{"formula": "hexagonal Pd6Sn2As", "sg": "P-62m, hexagonal", "xc": "PBEsol with spin–orbit coupling", "relative increase in electrical resistivity with temperature at 300 K [% per K]": 0.34, "specific electrical resistance at 77 K [μΩ cm]": 3.8, "lowest 8 nm nanowire resistivity among the three axes at 300 K [μΩ cm]": 45, "current-weighted average electron MFP ⟨ℓ⟩ at 300 K [nm]": 15, "transport relaxation time τ_tr (Drude model, 300 K) [fs]": 18, "electronic contribution to the thermal conductivity at 300 K (Wiedemann–Franz law) [W/m-K]": 41}
{"formula": "YCuSi", "sg": "P63/mmc", "case": "Y 3d core level, reference: yttrium, in space group 194", "xc": "r²SCAN", "E_B referred to the Fermi level [eV]": 156.05, "XPS binding energy shift [eV]": 0.25, "core-level shift in the initial-state approximation [eV]": -0.08, "BE shift due to core-hole screening [eV]": 0.32}
{"formula": "monoclinic Sr3CaHf4O12", "sg": "Pm, monoclinic", "xc": "r²SCAN", "remark": "signs depend on the cell's orientation", "ionic Pockels tensor component r11^ion [pm/V]": -0.88, "ionic Pockels tensor component r62^ion [pm/V]": 0.59, "ionic Pockels tensor component r42^ion [pm/V]": -0.55, "ionic Pockels tensor component r31^ion [pm/V]": 0.29, "ionic Pockels tensor component r53^ion [pm/V]": 0.27, "ionic Pockels tensor component r13^ion [pm/V]": -0.28}
{"formula": "CuGaTe2", "sg": "R3m", "xc": "r2SCAN with spin–orbit coupling", "remark": "The undoped crystal's own electrons and holes change the coefficient by 10 μV/K or more up to 10²⁰ per cm³ at 300 K, up to 10²¹ at 600 K and up to 10²¹ at 900 K, and the second set's often at heavier doping and lower temperature too. Those values, of which some even have their sign reversed, hang on the overlap, and on giving electrons and holes the same relaxation time. r2SCAN can close a real gap. HSE06 gives these bands no gap", "intrinsic thermopower at 300 K [uV/K]": -14, "intrinsic thermopower at 600 K [uV/K]": -38, "intrinsic thermopower at 900 K [uV/K]": -52}
{"formula": "clinohedrite (CaZnSiO4·H2O)", "xc": "r²SCAN", "rms atomic displacement of calcium per Cartesian direction at 0 K [Å]": 0.047, "rms atomic displacement of zinc per Cartesian direction at 0 K [Å]": 0.043, "rms atomic displacement of hydrogen per Cartesian direction at 0 K [Å]": 0.127, "rms atomic displacement of silicon per Cartesian direction at 0 K [Å]": 0.042, "rms atomic displacement of oxygen per Cartesian direction at 0 K [Å]": 0.059}
{"formula": "orthorhombic BaSi6ON8", "sg": "Imm2, orthorhombic", "xc": "r²SCAN", "high-frequency relative permittivity": 3.97, "ionic contribution to the dielectric constant": 7.70, "index of refraction": 1.99, "optical anisotropy Δn": 0.015, "reflectance in the transparent region below the gap": 0.110, "optical polarizability [Å³ per formula unit]": 22.7}
{"formula": "α-manganese dioxide", "xc": "r2SCAN+U", "vibrational free energy at 50 K [meV/atom]": 83, "vibrational free energy at 100 K [meV/atom]": 83, "vibrational free energy at 200 K [meV/atom]": 78, "vibrational free energy at 298 K [meV/atom]": 68, "vibrational free energy at 600 K [meV/atom]": 4, "vibrational free energy at 1000 K [meV/atom]": -134}
{"formula": "Ba2GeSb4S10", "sg": "P42/mbc", "xc": "r2SCAN+rVV10", "√⟨u_c²⟩ of Ba at 298 K [Å]": 0.120, "√⟨u_⊥c²⟩ of Ba at 298 K [Å]": 0.127, "√⟨u_c²⟩ of Ge at 298 K [Å]": 0.096, "√⟨u_⊥c²⟩ of Ge at 298 K [Å]": 0.111, "√⟨u_c²⟩ of Sb at 298 K [Å]": 0.131, "√⟨u_⊥c²⟩ of Sb at 298 K [Å]": 0.119}